compound	symmetry	case	functional	remark	result
interstitial H in non-crystalline In2O3	-	sample #7, 180 atoms	HSE06 (relaxed in HSE06) + transition-state theory with r2SCAN prefactors	a learned potential made the glass; the activation energy is too high, to judge by measurements	activation energy of the defect's diffusivity (charge +1, 100 to 400 °C) 1.24 eV; log10 of the diffusivity's Arrhenius prefactor in cm²/s (charge +1, 100 to 400 °C) -1.6
NiCl2(10-14)	-	reaction Ni* + 2 Cl* + DME(g) → Ni vacancy + NiCl2(DME)(g) (DME = 1,2-dimethoxyethane) at a top Ni atom (originally bonded to 5 Cl), 1.44 nm² cell	r2SCAN+rVV10	not checked against measurements	overall reaction energy per atom removed 1.95 eV
clean Ru(0001) surface	-	C atom (in C2H6Ga; bonded to 3 H and Ga; one of 2 alike) of the adsorbed product of the step GaMe3 → GaMe2* + Me*, adsorbed at a surface density of 0.99 × 10¹⁴ per cm²	r2SCAN ΔSCF on r2SCAN+rVV10 geometries	not checked against measurements; the product may have lower forms	core-level C 1s binding-energy shift (relative to C bonded to 3 H and Ga in gaseous GaMe3, after adding the adsorbate-free surface's work function) -1.49 eV; initial-state part of the C 1s shift (relative to C bonded to 3 H and Ga in gaseous GaMe3, after adding the adsorbate-free surface's work function) 0.99 eV; final-state (screening) part of the C 1s shift (relative to C bonded to 3 H and Ga in gaseous GaMe3, after adding the adsorbate-free surface's work function) -2.48 eV
the gas-phase dissociation GeMe3(StBu)⁻ → GeMe2(StBu) + CH3⁻	-	-	ωB97M-V//ωB97X-D3(BJ)	not checked against measurements; the ion is at best metastable	dissociation energy at 0 K 2.64 eV
alpha-quartz SiO2	P3221, #154	aluminum incorporated on the silicon sublattice, charge +1, spin 1, about C2 symmetry, nucleus: O with 1 Si at 1.60 Å and 1 Al at 1.67 Å, 2.79 Å from the atom with the most spin, mean of 2 alike	r2SCAN on HSE06 geometries	HSE06, which gave the structure, may spread the hole too far	quadrupole coupling eQVzz/h of ¹⁷O -2.40 MHz; net spin on the atom (in its Voronoi cell) 0.155 electrons
CH3C(CH)CH2 adsorbed on the Mo (110) facet	-	-	rev-vdW-DF2	-	net Bader charge on the adsorbate -1.06 e; work function change on adsorption (one adsorbate per 1.12 nm²) -0.49 eV; highest harmonic wavenumber of the adsorbate 3012 cm-1
amorphous mixed oxide of indium, gallium and zinc in the atomic proportions 3:2:1	-	In atom (bonded to 5 O; 3.88 Å from the defect) at interstitial H (charge -1; as a hydroxyl; nearest metals Ga at 2.3 Å, Zn at 2.5 Å, Ga at 2.6 Å, In at 2.8 Å and In at 2.8 Å)	LAK on r2SCAN geometries	such values missed their lab check, which had only other elements; a learned potential made the glass; metals trap two of the electrons, and in HSE06 such forms are almost never as stable as charge +1; includes a lasting rearrangement of the glass	quadrupole coupling C_Q of ¹¹⁵In 160 MHz
wurtzite Al0.75Sc0.25N with La on 8.33% of the cation sites	-	(0001) film at +3% biaxial strain, one quasi-random Al32Sc12La4N48 cell	PBEsol	not checked against measurements	static permittivity perpendicular to c (at fixed strain) 11.92; static permittivity along c (at fixed strain) 18.91
molybdenum silicide (MoSi2)	I4/mmm, #139	C11b-type, pure shear on (110) along [1-11] (other stresses relaxed) with a constant 2 GPa hydrostatic tensile preload, stress and strain zeroed at the preload	RPBE	-	true shear stress (at 1.4% shear strain) 2.39 GPa; true shear stress (at 3.5% shear strain) 5.93 GPa; true shear stress (at 7% shear strain) 11.5 GPa; true shear stress (at 10.5% shear strain) 16.4 GPa; true shear stress (at 14% shear strain) 20.5 GPa; true shear stress (at 17.5% shear strain) 23.6 GPa
reaction Ir(EtCp)(cod)* → Ir(cyclo[C(CHCH3)CHCHCHCH])(cod)* + H* on Ir(111) precovered with 7.4 O per nm²	-	1.61 nm² cell, cod: 1,5-cyclooctadiene	r2SCAN+rVV10//rev-vdW-DF2	the same calculation in rev-vdW-DF2 missed its lab check on clean surfaces' barriers; it binds differently on the clean surface	energy of the transition state less that on the clean surface, both relative to the gas 0.90 eV
hydroxylated m-ZrO2(-111) with 4.5 × 10¹⁴ bridging OH/cm²	-	reaction Mo(MeCp)(CO)2(NO) → Mo(MeCp)(CO)(NO)* + CO (Mo(MeCp)(CO)2(NO) = dicarbonyl(methylcyclopentadienyl)(nitrosyl)molybdenum), lateral cell area: 1.33 nm²	optB88-vdW//r2SCAN+rVV10	not checked against measurements	reaction energy (from the separated reactants to the adsorbed products) -0.41 eV; reaction energy (from the separated reactants to the separated products) -0.17 eV; desorption energy of the gaseous product 0.24 eV
amorphous InGaZnO4 of low density (4.75 g/cm³)	-	O atom (neighbours Ga at 1.84 Å (which has 4 O), In at 2.12 Å (5 O), In at 2.13 Å (6 O)), defect-free, quenched sample 3, 1 eV broadening, energy scale calibrated to ZnO's measured peak	r2SCAN with a full core hole	such values missed their lab check; a learned potential made the glass	onset of the O K-edge absorption (where the cross-section reaches 0.25 Mb) 532.07 eV; centroid of the O K-edge absorption (over 528 to 548 eV) 538.26 eV; peak energy of the O K-edge absorption (1st of 2 peaks) 533.8 eV; peak energy of the O K-edge absorption (2nd of 2 peaks) 538.0 eV